{"formula": "gas-phase proton-transfer reaction RuF5 + H2O2 → Ru(OOH)F4 + HF", "xc": "r2SCAN-D4//ωB97X-D3(BJ) (ωB97X-V for some structures)", "remark": "the same calculation in ωB97M-V missed its lab check on activation energies", "298 K activation enthalpy along the spin-quartet route from the free reactants [kJ mol⁻¹]": 25.5}
{"formula": "As dangling bond (backed by one Al, one Ga and one In) with added SH near the interface of Al2O3 on As-terminated In0.5Ga0.5As(001)", "case": "0.8 Å into the In0.5Ga0.5As from interface 2, the lower As-terminated (001) face of In0.5Ga0.5As against Al2O3", "xc": "DFT (r2SCAN)", "remark": "one site in one model; the passivant also bonds to other atoms; this method missed its lab check", "d(S-H), q = 0 [Å]": 1.354, "harmonic S–H stretching wavenumber in charge state 0 [cm⁻¹]": 2539, "anharmonic ν(S-H), q = 0 [cm⁻¹]": 2412, "harmonic S-D stretch wavenumber at charge state 0 [cm⁻¹]": 1823, "anharmonic fundamental S–²H stretch wavenumber, charge state 0 [cm⁻¹]": 1758}
{"formula": "Ta3N5 in non-crystalline form", "case": "reaction Ta-N + HCl → Ta-Cl + H-N of one molecule with one Ta-N bond, at one 2.12 Å bond picked as typical, with the attacked Ta bonded to 6 N, and the leaving N to 4 Ta at angles of 88°, 99° and 171° to the bond", "xc": "r2SCAN+rVV10", "remark": "this method missed its lab check on reaction energies; a learned potential made the glass; other bonds change too; the search is unsure in glasses with a metal; the molecule splits at another bond first; the attacked bond doesn't fully break", "reaction energy relative to the gas-phase molecule and the pristine glass (negative = exothermic) [eV]": 1.46}
{"formula": "HfO2(-111) (monoclinic, hydroxylated, 2.3 terminal OH + 2.3 bridging OH + 2.3 H2O per nm²)", "case": "Cl atom (bonded to Hf; accepting 2 H bonds from O) of intact adsorbed HfCl4, coverage 0.76 per nm²", "xc": "r2SCAN+rVV10", "remark": "a bond of the surface opens", "bond distance R(Cl–Hf) [Å]": 2.43, "shortest H-bond length H···A (accepted from O) [Å]": 2.12, "height z (z = 0 at the top heavy atom of the adsorbate-free surface) [Å]": 0.9}
{"formula": "B1 MgO", "case": "Re-on-Mg substitution (Re_Mg), charge +1, spin 1, about D4h symmetry", "xc": "PBEsol on HSE06 geometries", "integrated spin density summed over all Mg sites [electrons]": 0.05, "integrated spin density summed over all O sites [electrons]": 0.51, "integrated spin density summed over all Re sites [electrons]": 1.44}
{"formula": "bare hexagonal La2O3(0001)", "case": "ordered monolayer of the phosphonic acid C12H27O3P (R-PO(OH)2 → RPO3H* + H*, R = dodecyl, H* on a surface anion), 3.74 molecules per nm², 2 per cell", "xc": "optB88-vdW on rev-vdW-DF2 geometries", "remark": "not checked against measurements; protons moved, so the layer isn't quite the equation's product; includes a rearrangement of the surface", "monolayer formation energy per molecule from the uncoated substrate and the vapor (negative values favorable) [eV]": -4.94}
{"formula": "the gas-phase dissociative ionization e⁻ + SiCl3(OAc) → SiCl3⁺ + OAc + 2 e⁻", "xc": "CCSD(T)//ωB97X-D3(BJ)", "remark": "not checked against measurements", "thermodynamic threshold energy at 0 K [eV]": 12.93}
{"formula": "SiO2 on Si0.75Ge0.25(110) coherently strained to Si", "case": "Si dangling bond (backed by three Si, a centre of the Pb family) near the interface, 0.9 Å into the Si0.75Ge0.25 from interface 1, total charge 0, reaction: Si• + NH3 → Si-NH2 + H", "xc": "hybrid DFT (HSE06)", "remark": "one path at one site in one model; the bonds that change differ from those named; the released atom ends up bonded, not free; not checked against measurements", "ETS − E(DB⁰) − E(NH3, gas) [eV]": 1.01}
{"formula": "gaseous YCl3(NCMe)", "case": "name: (acetonitrile)trichloroyttrium", "xc": "binary-encounter-Bethe (BEB) theory on G0W0 levels//ωB97X-D3(BJ)", "remark": "not checked against measurements", "total ionisation cross section σ_ion for 100 eV electrons [Å²]": 20.5, "total ionisation cross section σ_ion for 200 eV electrons [Å²]": 15.9, "total ionisation cross section σ_ion for 500 eV electrons [Å²]": 9.18, "total ionisation cross section σ_ion for 1000 eV electrons [Å²]": 5.52}
{"formula": "amorphous Ga-Zn oxide (Ga:Zn = 5:1)", "case": "Ga atom (bonded to 4 O; 3.61 Å from the defect) at an O vacancy with one H 3.9 Å away (charge -1; as H on metal; the missing O was bonded to 2 Ga and 2 Zn; the metals nearest to the vacant site are Ga at 1.4 Å, Ga at 1.7 Å, Ga at 2.1 Å, Ga at 3.0 Å and Ga at 3.6 Å)", "xc": "DFT (r2SCAN)", "remark": "such values missed their lab check; a learned potential made the glass; metals trap two of the electrons; the sign means little, as η is near 1", "⁷¹Ga quadrupole coupling C_Q (eQV_zz/h) [MHz]": 7.2, "quadrupolar asymmetry parameter ηQ": 0.99}
{"formula": "SiH3I adsorbed on Si-terminated Mo5Si3(110)", "xc": "detailed balance with unit sticking on optB88-vdW//rev-vdW-DF2", "remark": "the same calculation in rev-vdW-DF2 missed its lab check on binding energies; some starts fell apart, so it may be short-lived", "desorption rate constant at 200 °C, log10(k/s⁻¹)": 3.2, "desorption rate constant at 300 °C, log10(k/s⁻¹)": 5.5, "desorption rate constant at 400 °C, log10(k/s⁻¹)": 7.1}
{"formula": "gas-phase proton-transfer reaction Rh(CH3O)F5 + CH3OH → Rh(CH3O)2F4 + HF", "xc": "ωB97M-V//ωB97X-D3(BJ)", "remark": "this method missed its lab check on activation energies; spin-contaminated; a ground state's spin is unsure", "activation enthalpy at 298 K relative to the separated reactants on the doublet surface [kJ mol⁻¹]": 47.6}